First-principles data

Q: What does ωB97X-D3(BJ) give for gaseous SiPh (name: phenylsilicon)?
A: The Si-C distance (center to ligand) is 1.873 Å.

Q: What does ωB97X-D3(BJ) give for the reactant complex of the gas-phase ligand exchange SiCl(CH3)3 + AlCl3 → SiCl2(CH3)2 + Al(CH3)Cl2 (singlet)?
A: The Si-C distance (bond that the reaction breaks) is 1.85 Å, the Si-C Mayer bond order (bond that the reaction breaks) is 1.19, the Al-Cl distance (bond that the reaction breaks) is 2.11 Å, the Al-Cl Mayer bond order (bond that the reaction breaks) is 1.12, the Si-Cl distance (bond that the reaction forms) is 3.84 Å and the Si-Cl Mayer bond order (bond that the reaction forms) is 0.02.